Task: estimate the DFT-PBEsol result for CuBS2 [I-42d] (+1.2% biaxial strain in the (001) plane).
Answer: out-of-plane strain normal to (001) -1.313 %

Q: What does DFT-PBE give for tetragonal Cs₃CoBr₅ [I4/mcm, tetragonal] (-1% (001) biaxial strain)?
A: The out-of-plane strain normal to (001) is 0.972 %.

Q: What does DFT-PBEsol give for monoclinic Cs₂Ge₂Br₃I₃ [Cm, monoclinic] (-3.6% (001) biaxial strain)?
A: The out-of-plane strain normal to (001) is 1.222 %.

Task: estimate the DFT-PBEsol result for tetragonal BaCdSb₂ [I4/mmm, tetragonal] (-1.5% (001) biaxial strain).
Answer: out-of-plane strain normal to (001) 1.463 %

Task: estimate the DFT-PBE result for tetragonal zircon BiVO₄ (-1.2% (001) biaxial strain).
Answer: out-of-plane strain normal to (001) 0.795 %

Q: What does DFT-PBE give for InTe2 [P-3m1] (-1% biaxial strain in the (001) plane)?
A: The out-of-plane strain normal to (001) is 1.169 %.

Task: estimate the PBE+D3(BJ) result for tetragonal SnPbO₂ [P4mm, tetragonal] (-1.5% (001) biaxial strain).
Answer: out-of-plane strain normal to (001) 1.624 %

Task: estimate the DFT-PBE result for tetragonal CsAgO [I4/mmm, tetragonal] (+2% (001) biaxial strain).
Answer: out-of-plane strain normal to (001) -1.507 %

Q: What does DFT-PBEsol give for tetragonal Hf₂N [P4₂/mnm, tetragonal] (+0.75% (001) biaxial strain)?
A: The out-of-plane strain normal to (001) is -0.384 %.

Task: estimate the PBE+D3(BJ) result for alpha-SnO [P4/nmm, tetragonal] (-1.2% (001) biaxial strain).
Answer: out-of-plane strain normal to (001) 0.796 %

Task: estimate the DFT-PBE result for tetragonal MnFeNi₆ [P4/mmm, tetragonal] (-1.2% (001) biaxial strain).
Answer: out-of-plane strain normal to (001) 1.301 %

Q: What does DFT-PBEsol give for tetragonal ordered InP₀.₅As₀.₅ [P4̄m2, tetragonal] (+1.2% (001) biaxial strain)?
A: The out-of-plane strain normal to (001) is -1.317 %.

Q: What does DFT-PBE give for tetragonal GeHf₅N₈ [I4̄, tetragonal] (-2% (001) biaxial strain)?
A: The out-of-plane strain normal to (001) is 15.97 %.

Q: What does DFT-PBEsol give for tetragonal Li₂TaNbO₆ [I4mm, tetragonal] (+1.5% (001) biaxial strain)?
A: The out-of-plane strain normal to (001) is -1.214 %.

Task: estimate the DFT-PBE result for tetragonal HfZrNb₂O₈ [P4̄m2, tetragonal] (-1.5% (001) biaxial strain).
Answer: out-of-plane strain normal to (001) 0.850 %

Task: estimate the DFT-PBE result for tetragonal Pd₅InAs [P4/mmm, tetragonal] (+1% (001) biaxial strain).
Answer: out-of-plane strain normal to (001) -1.000 %

Q: What does r²SCAN+D3(BJ) give for tetragonal HgBr₂ [P4₂/nmc, tetragonal] (-1% (001) biaxial strain)?
A: The out-of-plane strain normal to (001) is 1.723 %.

Task: estimate the DFT-PBEsol result for rutile SnO2 [P42/mnm] (+2% biaxial strain in the (001) plane).
Answer: out-of-plane strain normal to (001) -1.298 %

Q: What does DFT-PBEsol give for YVAs2 [P4/mmm] (-3% biaxial strain in the (001) plane)?
A: The out-of-plane strain normal to (001) is 0.546 %.

Task: estimate the DFT-r2SCAN result for tetragonal TiNb₃CN₃ [P4/mmm, tetragonal] (-2% (001) biaxial strain).
Answer: out-of-plane strain normal to (001) 1.045 %

Task: estimate the DFT-PBE result for orthorhombic Pb₂ZrTiO₆ [Amm2, orthorhombic] (-2.25% (001) biaxial strain).
Answer: out-of-plane strain normal to (001) 8.062 %

Task: estimate the DFT-PBEsol result for MnFeCo3Ni3 [P-4m2] (+1.2% biaxial strain in the (001) plane).
Answer: out-of-plane strain normal to (001) -1.409 %

Task: estimate the DFT-PBEsol result for tetragonal ZrNbCN [P4/mmm, tetragonal] (-0.5% (001) biaxial strain).
Answer: out-of-plane strain normal to (001) 0.148 %

Task: estimate the DFT-PBEsol result for tetragonal ordered Hf₀.₅Zr₀.₅O₂ [I4₁/a, tetragonal] (+1.5% (001) biaxial strain).
Answer: out-of-plane strain normal to (001) -0.575 %